{"formula": "second intermediate in the aqueous cleavage of the B-O bond of B(OH)2-OSi(OH)3 (a cluster model of borosilicate glass) by H2PO4⁻", "case": "3 further explicit waters, etchant at 1 mol/L, associative path; at this point: adduct", "xc": "ωB97M-V/SMD//B3LYP-D4", "bond order (Wiberg) of the B–O linkage to the departing fragment": 0.50, "IAO charge on the central B atom [e]": 0.89, "IAO charge q(O) of the leaving atom [e]": -0.78}
{"formula": "second intermediate in the aqueous cleavage of the B-O bond of B(OH)2-OSi(OH)3 (a cluster model of borosilicate glass) by NH3", "case": "3 further explicit waters, etchant at 1 mol/L, associative path; at this point: adduct", "xc": "ωB97M-V/SMD//B3LYP-D4", "bond order (Wiberg) of the B–O linkage to the departing fragment": 0.58, "IAO charge on the central B atom [e]": 0.90, "IAO charge q(O) of the leaving atom [e]": -0.76, "WBI(B–N, new bond)": 0.63}